DFT results

r2SCAN+rVV10//rev-vdW-DF2 run on dissociation of adsorbed W(N(CH3)2) into W* and N(CH3)2* on W(110) (remark: this method puts whole depositions too far uphill) finished: reaction energy (each species adsorbed separately) = -0.18 eV
optB88-vdW//rev-vdW-DF2 run on cyclo[CH2CH2CH2CH2CH2]* + * → cyclo[CH2CH2CH2CH2CH]* + H* over Ru(10-15) (remark: not checked against measurements) finished: reaction energy (each species adsorbed separately) = -0.49 eV
RPBE//rev-vdW-DF2 run on the reaction Ir(cod)* + O* → Ir* + cyclo[CH(O)CH2CH2CHCHCH2CH2CH]* on Ir(211), cod: 1,5-cyclooctadiene (remark: this method puts whole depositions too far uphill) finished: reaction energy (each species adsorbed separately) = 1.30 eV
optB88-vdW//r2SCAN+rVV10 run on bare Mo(110) surface, reaction [C5H7O2]* + MoO2Cl2 → Cl* + [C5H7O2]MoO2Cl* at a full inhibitor layer of acetylacetone (enol) (bound by Hacac → C5H7O2* + ½ H2; 3.3 per nm²), surface cell area 1.54 nm² (remark: not checked against measurements) finished: reaction energy (from the separated reactants to the adsorbed products) = -0.53 eV
r2SCAN+rVV10//rev-vdW-DF2 run on reaction Rh(Me-amd)(CO)2* + O* → Rh(CO)2* + CH3NC(CH3)(O)NCH3* on Rh(111), Me-amd: N,N'-dimethylacetamidinate (remark: this method puts whole depositions too far uphill; the slab's lower magnetic state isn't used) finished: reaction energy (each species adsorbed separately) = 0.86 eV
r2SCAN+rVV10 run on 2×1 reconstruction of Si(100) with one OH and one H coadsorbed on each dimer and OH at the same end of every dimer in a row, reaction OH* + aniline → NHPh* + H2O, surface cell area 1.18 nm² (remark: not checked against measurements) finished: reaction energy (from the separated reactants to the adsorbed products) = -0.31 eV, reaction energy (from the separated reactants to the separated products) = 0.31 eV, desorption energy of the gaseous product = 0.62 eV
optB88-vdW//rev-vdW-DF2 run on reaction Ti(CH3)2(Cp)* → Ti(CH3)(Cp)* + CH3* on Si-terminated C49-TiSi2(021) (axes a < c < b) (remark: this method puts whole depositions too far uphill) finished: reaction energy (each species adsorbed separately) = -1.20 eV
optB88-vdW//r2SCAN+rVV10 run on non-crystalline SiO2 with 4.1 surface OH groups per square nanometer, reaction Mo(cht)(CO)3 → Mo(cht)(CO)2* + CO (Mo(cht)(CO)3 = tricarbonyl(cycloheptatriene)molybdenum) at a full inhibitor layer of trimethoxy(propyl)silane (bound by Si(nPr)(OMe)3 + H* → SiC5H13O2* + CH4O; 2.8 per nm²), less one molecule per cell,, surface cell area 1.45 nm² (remark: not checked against measurements; one patch of a glass that a learned potential made; the slab has a lower form) finished: reaction energy (from the separated reactants to the adsorbed products) = 0.11 eV, reaction energy (from the separated reactants to the separated products) = 0.51 eV
RPBE//rev-vdW-DF2 run on hydrogen transfer to the surface (CH3CCHCCH3* → CH3CCHCCH2* + H*) on θ-CuAl2(001) with Al termination and an initial O adatom density of 10.9 nm⁻², supercell area of 1.46 nm² (remark: not checked against measurements; the surface itself rearranges; the layer rearranges into a higher form than its reference, and a lower one may exist; the layer has a lower arrangement that the search missed; may include a further rebuilding of the surface) finished: reaction energy (each species adsorbed separately) = 0.07 eV
rev-vdW-DF2 run on formation of Ti(N(CH3)2)2Cl* and AlH2Cl* from Ti(N(CH3)2)2Cl2* and AlH2* on the Al termination of Al3Ti(110) (remark: this method puts whole depositions too far uphill) finished: reaction energy (each species adsorbed separately) = -0.14 eV
rev-vdW-DF2//r2SCAN+rVV10 run on non-crystalline HfO2 with 6.7 surface OH groups per square nanometer, reaction [C2H5O]* + MoO2Cl2 → Cl* + [C2H5O]MoO2Cl at a full inhibitor layer of ethanol (bound by EtOH + OH* → C2H5O* + H2O; 5.9 per nm²), surface cell area 1.19 nm² (remark: not checked against measurements; in the adsorbed product the ligand only bridges to the surface; one patch of a glass that a learned potential made) finished: reaction energy (from the separated reactants to the adsorbed products) = -0.06 eV
rev-vdW-DF2//r2SCAN+rVV10 run on bare Cu(111) surface, reaction [C4H9N]H* + RuO4 → [C4H9N]ORuO2(OH)* at a full inhibitor layer of butylamine (bound by BuNH2 → C4H10N* + ½ H2; 6.1 per nm²), surface cell area 1.48 nm² (remark: not checked against measurements) finished: reaction energy (from the separated reactants to the adsorbed products) = -0.88 eV
optB88-vdW//r2SCAN+rVV10 run on bare TiN(100), reaction [C4H9S]* + MoOF4 → F* + [C4H9S]MoOF3* at a full inhibitor layer of butanethiol (bound by BuSH → C4H9S* + ½ H2; 5.6 per nm²), 1.78 nm² cell (remark: not checked against measurements; other bonds change too; the reference layer relaxed to a lower form) finished: reaction energy (from the separated reactants to the separated products) = 0.84 eV
ωB97M-V//r2SCAN+rVV10 run on amorphous Si3N4 with 4.3 NH2 and 4.3 NH per 100 Å² of surface, reaction N-H* + SiH3(NiPr2) → N-SiH3* + HNiPr2 (SiH3(NiPr2) = (diisopropylamino)silane), surface cell area 1.16 nm² (remark: not checked against measurements; its edge-sharing tetrahedra may be unusually reactive; one patch of a glass that a learned potential made; the slab has a lower form) finished: reaction energy (from the separated reactants to the adsorbed products) = -0.99 eV, reaction energy (from the separated reactants to the separated products) = -0.51 eV, desorption energy of the gaseous product = 0.48 eV
r2SCAN+rVV10//rev-vdW-DF2 run on SiCl3OC(CH3)(CHC(CH3)(O))(a) fragmentation to acac(a) + SiCl3(a) on (011)-oriented PtSi with a terminating layer of Si (axes chosen so that b < a < c), acac: acetylacetonate (remark: not checked against measurements; a lower, chelated state may have been missed) finished: reaction energy (each species adsorbed separately) = -0.14 eV
optB88-vdW//r2SCAN+rVV10 run on amorphous Al2O3 surface with 7.2 OH groups per nm² after bis(ethylcyclopentadienyl)ruthenium reacts with O-H* to form O-Ru(EtCp)* and release ethylcyclopentadiene, reaction Ru(EtCp)* + H2 → RuH* + EtCpH, surface cell area 1.11 nm² (remark: not checked against measurements; one patch of a glass that a learned potential made; the reference surface relaxed to a lower form; the slab has a lower form) finished: reaction energy (from the separated reactants to the adsorbed products) = 0.29 eV, reaction energy (from the separated reactants to the separated products) = 4.04 eV, reaction energy (from the separated reactants to the separated products, with the surface annealed) = 3.50 eV, desorption energy of the gaseous product = 3.75 eV